Simulation summary

HSE predicts that RbAu in Pm-3m has a calculated Eg of 0.31 eV.
r²SCAN gives Ni3InAlSe2 in R-3m, no. 166 (remark: the magnetic order is undecided) a maximum local moment m_max of 0.14 μ_B, a spontaneous magnetization of 0.04 T, a magnitude of the spin polarisation P at the Fermi energy of 20 % and a ferromagnetic stabilization energy relative to the lowest competing magnetic order of 2 meV per magnetic atom.
r²SCAN predicts that LiYCu2O4 in I4_1/a, no. 88 has an average volume per atom of 10.7 Å3/atom.
r2SCAN+rVV10 gives V2OF5 in P1, no. 1 a volumetric mass density of 3.72 g/cc, an energy relative to the most stable decomposition products of -2 meV/atom and a cohesive energy Ec of 5.33 eV/atom.
HSE gives CsNaAu in P-3m1, no. 164 a calculated Eg of 0.00 eV.
r²SCAN gives Li2NdTe2 in P-3m1, no. 164 (remark: 4f moments left out) a magnetic moment of 0.00 μB per atom.
GGA-PBE gives CaCuSi in P63/mmc a volumetric mass density of 3.59 g/cc, an energy relative to the most stable decomposition products of 24 meV/atom, a cohesive energy Ec of 3.72 eV/atom and a DOS at EF of 0.97 per eV per atom.
HSEsol predicts that ordered Cs0.5K0.5MgBi in P4/nmm, no. 129 has an average volume per atom of 35.0 Å3/atom.
GGA-PBE predicts that NaTlSe2 in I-42d, no. 122 (ISPIN = 1) has an average volume per atom of 33.5 Å3/atom.
HSE predicts that KCuZnS2 in I-4m2, no. 119 has a calculated minimum direct band gap of 2.51 eV.
GGA-PBE gives CsGa2Cl7 in C2, no. 5 a formation energy from the elements of -1.41 eV/atom.
GGA-PBE gives MnSbO4 in I4_1md, no. 109 a volumetric mass density of 5.81 g/cc, an energy relative to the most stable decomposition products of 31 meV/atom, a cohesive energy Ec of 4.64 eV/atom and a DOS at EF of 0.10 per eV per atom.
GGA-PBE predicts that LaIrSi in P2_13, no. 198 has a volumetric mass density of 8.98 g/cc, an energy relative to the most stable decomposition products of -40 meV/atom, a cohesive energy Ec of 6.36 eV/atom and a DOS at EF of 0.32 per eV per atom.
HSE gives NaTaB2O6 in P2_1, no. 4 a formation energy from the elements of -2.63 eV/atom.
RPBE gives CsZnF3 in Pm-3m (compare: structure) a RPBE equilibrium volume of 16.83 Å3/atom and a ΔEf (RPBE) of -2.339 eV/atom.
r2SCAN+rVV10 gives Cs2TlSbCl6 in C2/m, no. 12 a formation energy from the elements of -1.65 eV/atom.